Computed values

compound; system; method; remark; result
amorphous gallium zinc oxide with an atomic Ga:Zn ratio of 1:2; O atom (bonded to 1 Ga and 2 Zn at 1.87 to 1.92 Å), defect-free, quenched sample 5; HSE06 on r2SCAN geometries; "such values missed their lab check; a learned potential made the glass"; ¹⁷O quadrupolar coupling constant C_Q 4.85 MHz
amorphous In-Ga oxide (In:Ga = 1:1); "O atom (bonded to 3 In and 1 Ga; 3.72 Å from the defect) at interstitial H (charge -1; as a hydroxyl; nearest metals Ga at 2.3 Å, Ga at 2.6 Å, In at 2.6 Å, In at 2.9 Å and Ga at 3.1 Å)"; r2SCAN; "such values missed their lab check; a learned potential made the glass; metals trap two of the electrons, and in HSE06 such forms are almost never as stable as charge +1; includes a lasting rearrangement of the glass"; "¹⁷O quadrupolar coupling constant C_Q 2.15 MHz; EFG tensor asymmetry 0.79"
amorphous indium zinc oxide with an atomic In:Zn ratio of 1:2; O atom (bonded to 4 Zn at 1.92 to 2.04 Å), defect-free, quenched sample 7; r2SCAN; "such values missed their lab check; a learned potential made the glass"; "¹⁷O quadrupolar coupling constant C_Q -1.14 MHz; EFG tensor asymmetry 0.75"
amorphous In-Ga-Zn oxide (In:Ga:Zn = 2:3:1); "O atom (bonded to 2 Ga and 2 Zn; 3.75 Å from the defect) at interstitial H (charge +1; as a hydroxyl; nearest metals Zn at 2.3 Å, Ga at 2.6 Å, In at 2.6 Å, In at 2.7 Å and Ga at 2.9 Å)"; HSE06 on r2SCAN geometries; "such values missed their lab check; a learned potential made the glass"; ¹⁷O quadrupolar coupling constant C_Q -2.93 MHz
amorphous In-Ga-Zn oxide (In:Ga:Zn = 2:1:2); "O atom (bonded to 3 In and 1 Zn; 2.74 Å from the defect) at interstitial H (charge -1; as H on metal; nearest metals Zn at 1.6 Å, Ga at 2.9 Å, In at 3.0 Å, Zn at 3.0 Å and In at 3.5 Å)"; LAK on r2SCAN geometries; "such values missed their lab check; a learned potential made the glass; usually not the lowest form at this charge"; ¹⁷O quadrupolar coupling constant C_Q -2.59 MHz
amorphous indium zinc oxide with an atomic In:Zn ratio of 5:1; O atom (bonded to 4 In at 2.06 to 2.42 Å), defect-free, quenched sample 6; HSE06 on r2SCAN geometries; "such values missed their lab check; a learned potential made the glass"; ¹⁷O quadrupolar coupling constant C_Q 3.58 MHz
amorphous In-Zn oxide (In:Zn = 1:3); "O atom (bonded to 4 Zn; 3.07 Å from the defect) at two interstitial H from a split H2 (charge 0; as one H on metal and a hydroxyl; the metals nearest to either H are Zn at 1.6 Å, Zn at 1.7 Å, Zn at 2.5 Å, Zn at 2.5 Å and In at 2.7 Å)"; LAK on r2SCAN geometries; "such values missed their lab check; a learned potential made the glass; includes a lasting rearrangement of the glass"; ¹⁷O quadrupolar coupling constant C_Q -1.40 MHz
amorphous indium gallium oxide with an atomic In:Ga ratio of 1:2; O atom (bonded to 2 In and 1 Ga at 1.79 to 2.23 Å), defect-free, quenched sample 4; HSE06 on r2SCAN geometries; "such values missed their lab check; a learned potential made the glass"; ¹⁷O quadrupolar coupling constant C_Q 5.63 MHz
amorphous In-Ga-Zn-O (In:Ga:Zn = 1:3:2); "O atom (bonded to 2 Ga and 1 Zn; 3.01 Å from the defect) at an O vacancy (charge +2; the missing O was bonded to 2 Ga and 1 Zn; nearest metals Ga at 1.9 Å, Zn at 2.6 Å, Ga at 2.6 Å, Ga at 3.3 Å and Zn at 3.4 Å)"; r2SCAN; "such values missed their lab check; a learned potential made the glass"; "¹⁷O quadrupolar coupling constant C_Q 4.00 MHz; EFG tensor asymmetry 0.78"
amorphous In2O3; O atom (bonded to 3 In at 2.11 to 2.19 Å) (the lower in coupling of 2 such), defect-free, quenched sample 7; HSE06 on r2SCAN geometries; "such values missed their lab check; a learned potential made the glass; the sign means little, as η is near 1"; ¹⁷O quadrupolar coupling constant C_Q 2.09 MHz
amorphous In-Ga-Zn oxide (In:Ga:Zn = 1:3:6); O atom (bonded to 1 Ga and 3 Zn at 1.88 to 2.10 Å) (the higher in coupling of 2 such), defect-free, quenched sample 8; r2SCAN; "such values missed their lab check; a learned potential made the glass"; "¹⁷O quadrupolar coupling constant C_Q 2.39 MHz; EFG tensor asymmetry 0.40"
amorphous gallium zinc oxide with an atomic Ga:Zn ratio of 2:1; "O atom (bonded to 3 Ga and 1 Zn; 2.88 Å from the defect) at an O vacancy (charge 0; the missing O was bonded to 2 Ga and 2 Zn; nearest metals Ga at 1.6 Å, Ga at 1.8 Å, Zn at 2.5 Å, Zn at 2.6 Å and Zn at 2.8 Å)"; LAK on r2SCAN geometries; "such values missed their lab check; a learned potential made the glass"; ¹⁷O quadrupolar coupling constant C_Q -1.73 MHz